formula	space group	functional	result
Li3Nb2VCo3Al3	Cc	DFT-PBEsol	shear modulus (Hill average) 86.65 GPa; Young's modulus (Hill average) 214.6 GPa; highest zone-centre vibration of the computed cell 517.5 cm⁻¹; Poisson's ratio (Hill average) 0.238; longitudinal speed of sound in a polycrystal 6.725 km/s; transverse speed of sound in a polycrystal 3.943 km/s
Ca3Al2Ge4	C2/m	PET-OMat-S (machine-learned potential)	shear modulus (Hill average) 26.94 GPa; Young's modulus (Hill average) 68.14 GPa; Poisson's ratio (Hill average) 0.265; longitudinal speed of sound in a polycrystal 4.710 km/s; transverse speed of sound in a polycrystal 2.665 km/s; elastic Debye temperature 312.1 K